Task: estimate the r2SCAN0 result for tetragonal Bi4Ti3O12 (at 7.5 GPa).
Answer: computed band gap 4.39 eV
Experiment gives Bi4Ti3O12 (phase not stated) at ambient pressure a band gap of 3.1 eV.

Q: What does DFT (r2SCAN) give for CrMnF6 (space group No. 148)?
A: The computed band gap is 0.00 eV.